First-principles data

(011) As1 Pt1 Sb1 surface (Pnma, no. 62) by r2SCAN → electron work function 5.0 eV
cubic antiperovskite Ba3SbN (Pm-3m, no. 221) by r2SCAN → cell volume per atom 34 Å^3/atom
Hg2 Pt1 (P-62m, no. 189) by LDA → magnetic moment per atom 0.0 μB/atom
Na26 Nb7 O32 Sc1 (P1, no. 1) by r2SCAN → modulus of elasticity in shear 38 GPa, elastic modulus 97 GPa
(130) B3 Co1 V1 W2 surface (Cmcm, no. 63), non-spin-polarized by r2SCAN → electron work function 4.9 eV
O7 Si3 Tl2 (P-42_1m, no. 113) by r2SCAN → cell volume per atom 15 Å^3/atom
Pr4 Te3 Tl1 (I4/mmm, no. 139), neutral Te vacancy by r2SCAN+rVV10 (remark: 4f moments left out) → total magnetic moment change ΔM upon vacancy formation 0.00 Bohr magnetons
Mg3 N7 Zr4 (I4/mmm, no. 139) by r2SCAN → crystal density 5.55 g/cm3, formation energy with respect to competing phases 25 meV per atom, E_coh 6.03 eV per atom, density of states at the Fermi energy 0.10 per eV per atom
As3 O6 Sb1 (P4_332, no. 212) by r2SCAN+rVV10 → crystal density 4.50 g/cm3, formation energy with respect to competing phases 10 meV per atom, E_coh 4.24 eV per atom
Fe3 Mn2 Si3 (Cmcm, no. 63), H interstitial defect by r2SCAN → single-atom hydrogen binding energy in the host -0.04 eV, excess volume of the cell with one added H atom over the pristine cell 0.0 Å³, total magnetic moment of the cell with one extra H atom relative to the pristine cell -0.76 Bohr magnetons, net magnetic moment reduction caused by one added H atom 0.76 Bohr magnetons
Ta3V4Sn3C5 (R3m), compare: mixture by PBEsol against the same mixture relaxed again → PBEsol energy relative to the mixture of competing phases 72 meV per atom
P1 Ru2 S3 (P2_1, no. 4) by PBEsol → magnetic moment per atom 0.0 μB/atom
Ag2 In2 S6 Si1 (Cc, no. 9) by r2SCAN+rVV10 → crystal density 4.46 g/cm3, formation energy with respect to competing phases -15 meV per atom, E_coh 3.79 eV per atom [experiment: density 4.443 g/cm³ (monoclinic, X-ray density)]
O2 S1 Se1 Zr2 (P4/nmm, no. 129), H interstitial defect by the study of a defect (r2SCAN+rVV10, against HSE06's band edges) → formation energy of the defect with the Fermi level at mid-gap, under growth conditions that favour it 2.14 eV
(130) Er1 Rb1 Se3 Zn1 surface (Cmcm, no. 63) by r2SCAN+rVV10 → specific surface energy 0.5 J m-2
1T-Sc2CCl2 (P-3m1, no. 164) by r2SCAN → bulk modulus K 35 GPa